Compound, Functional, Net magnetic moment [μB/atom]
cubic antiperovskite Ba3AsN, r²SCAN, 0.0